Task: estimate the LAK on r2SCAN geometries result for a Zn atom (bonded to 4 O at 1.87 to 2.11 Å) in a-In–Ga–Zn–O with cation ratio In:Ga:Zn = 5:1:6 (defect-free quenched configuration #3) (remark: such values missed their lab check; a learned potential made the glass).
Answer: C_Q (e²qQ/h) of ⁶⁷Zn -20.9 MHz

Q: What does CCSD(T)//ωB97X-D3(BJ) give for the gas-phase oxidative addition Rh(EtCp) + NH3 → RhH(EtCp)(NH2) (remark: the same calculation in ωB97M-V missed its lab check on activation energies; its basis overbinds saddles with such heavy atoms, so the barrier is probably too low)?
A: The enthalpic barrier at 298 K from infinitely separated reactants along the singlet reaction path is -10.7 kJ mol⁻¹.

Task: estimate the ωB97M-V/SMD//B3LYP-D4 result for HCl-induced aluminum–oxygen bond cleavage in [Al(OH)3–OSi(OH)3]⁻ (a molecular model of aluminum silicate) in aqueous medium (3 more waters included explicitly, 1 mol dm⁻³ etchant with its components already associated, metal first takes up the new ligand) (remark: this method missed its lab check; the change with temperature is unreliable; the metal has fewer neighbors than in many solids, so may react far more easily than its film; the metal may hold too few waters; ωB97M-V's barriers on metals are below measured ones; forms with a further bridge, which can be much lower, were left out).
Answer: overall free-energy barrier ΔG‡ (80 °C, largest climb from the reactants or any earlier minimum) 53.2 kJ mol⁻¹ and common logarithm of the transition-state theory (TST) rate per bond per second with 1 molar pre-associated etchant at 80 °C 5.0

Q: What does PBEsol give for perovskite SrTiO3 with 1 Ba for Sr in 4 formula units ((001) film clamped to the lattice of SrMoO3, space group Pmm2, pseudocubic axes a ≤ b) (remark: not checked against measurements; for one orientation of the dopants; its symmetry isn't settled; omits the quantum motion that keeps real SrTiO3 non-polar; includes local shifts around the defects)?
A: The mean polar displacement Δ_Ti along a is 0.099 Å, the average Ti polar off-centering along b is 0.099 Å and the average Ti polar off-centering along c is 0.000 Å.

Task: estimate the r2SCAN result for interstitial O in a heterostructure of amorphous HfO2 between TaN(001) electrodes (6.6 Å from the electrode surface plane at interface 1, inside amorphous HfO2, 8.0×10¹³ cm⁻²) (remark: one site in one model; the defect moves or rebonds away from this site; includes a wider rearrangement of the stack; only one void was searched; not checked against measurements).
Answer: defect formation energy for electrons exchanged with the electrode Fermi level, with respect to O2 molecules -4.00 eV

Q: What does rev-vdW-DF2 with spin-orbit coupling give for a bilayer of α-In2Se3 (fourfold side down) in AbBcA CaAbC stacking (atomic planes listed from the bottom, A/B/C for anions and a/b/c for cations) (remark: not checked against measurements; rough, as the gap is nearly or fully closed; a layer's own planes slip at some shifts, so it may keep its form only by symmetry)?
A: The calculated VBM–CBM gap is 0.01 eV.

Task: estimate the HSE06 result for Li on Si's site in 4H-SiC (space group P63mc) (4H polytype, quasi-cubic (k) Si site, charge -3).
Answer: distance between Li and its 3 nearest C neighbours 2.02 Å, harmonic lithium–carbon stretch constant for the 3 closest carbon atoms 3.4 eV/Å², separation between lithium and its 4th closest neighboring carbon atom 2.05 Å and Li–C stretching force constant for the 4th nearest C atom 3.0 eV/Å²

Task: estimate the ωB97M-V//ωB97X-D3(BJ) result for the gas-phase dissociative electron attachment e⁻ + FeF(CO) → Fe(CO) + F⁻ (remark: not checked against measurements; a ground state's spin is unsure).
Answer: thermochemical threshold at 0 K 2.48 eV

Task: estimate the transition-state theory on r2SCAN+rVV10 result for the reaction HfCp(NMe2)3 → Hf(C5H5)(NMe2)2* + NMe2* (HfCp(NMe2)3 = (cyclopentadienyl)tris(dimethylamido)hafnium) at a full inhibitor layer of CF3COOH (bound by CF3COOH → C2O2F3* + ½ H2; 6.1 per nm²), less one molecule per cell, on bare Cu(111) (1.48 nm² cell, gas at 10 Pa) (remark: not checked against measurements; a surface atom is drawn up, over an unknown barrier; from a constrained structure, not a true saddle; the adsorbed precursor is ionized, so this holds only at about one per cell; the inhibitors move aside, over an unknown barrier; with estimated vibrations).
Answer: log10(A / s⁻¹) for the reaction from the adsorbed state at 250 °C 9.8 and log k (base 10, k in s⁻¹) for the surface reaction from the adsorbed state at 250 °C -4.6

Q: What does HSE06 give for a F–F defect pair (F_O–F_i) in monoclinic hafnium oxide (most stable configuration of each charge state) (remark: the supercell may bias an open shell's anisotropy; not checked against measurements)?
A: The lowest eigenvalue of the elastic dipole tensor in charge state -1, with the Fermi level at the VBM (positive for lattice expansion) is 1.0 eV, the intermediate principal value of the elastic dipole tensor (positive = expansive) for charge state -1, Fermi level at the VBM is 3.0 eV and the P_1 in the -1 charge state for E_F = E_v (elastic dipole principal values ordered P_1 ≥ P_2 ≥ P_3, positive for dilatation of the crystal) is 7.9 eV.

Q: What does LDA give for few-layer MoSe2 (N = 4, stacking order AbA BcB CbC AcA) (atomic planes listed from the bottom, A/B/C for anions and a/b/c for cations) (remark: not checked against measurements)?
A: The E_VBM − E_vac (top side) is -5.140 eV and the E_CBM w.r.t. the vacuum above the top surface is -4.290 eV.

Task: estimate the r2SCAN result for an O atom (bonded to 1 Ga and 2 Zn; 2.15 Å from the defect) at interstitial H (charge -1; as a hydroxyl; nearest metals Zn at 2.3 Å, Zn at 2.4 Å, In at 2.5 Å, Zn at 2.8 Å and Zn at 3.1 Å) in amorphous In-Ga-Zn oxide (In:Ga:Zn = 1:1:2) (remark: not checked against measurements; a learned potential made the glass; metals trap two of the electrons, and in HSE06 such forms are almost never as stable as charge +1; without the cell's charged background, about 0.2 eV higher per unit of positive charge; with the core hole its sign may differ).
Answer: initial-state O 1s core-level shift (CLS) from the mean O binding energy in the defect-free film -0.26 eV and defect-induced initial-state shift in the O 1s binding energy of the same atom 0.03 eV